{"compound": "a-InGaZnO4 obtained at a quenching rate of 270 K ps⁻¹", "system": "O atom (bonded to 1 In, 1 Ga and 1 Zn; 3.79 Å from the defect) at interstitial H (charge +1; as a hydroxyl; nearest metals In at 2.5 Å, Zn at 2.5 Å, Zn at 2.7 Å, Zn at 2.7 Å and In at 2.7 Å)", "method": "LAK on r2SCAN geometries", "remark": "such values missed their lab check; a learned potential made the glass", "¹⁷O QCC (C_Q) [MHz]": 5.35}